Ni2Se3 in R-3c, rhombohedral, (10-11) surface plane, film thickness 5.0 Å
functional: r2SCAN+rVV10
DOS near EF (about ±0.2 eV): 0.671 states/eV per atom